Simulation summary

According to RPBE, Ag at the Σ = 5 (310)[001] symmetric tilt grain boundary in bcc Mo (1.27 solutes per nm² of boundary) (remark: the same calculation in r2SCAN missed its lab check) has a solute segregation energy from its most stable site in bulk Mo to the most favourable segregation site (negative for exothermic segregation) of -0.70 eV.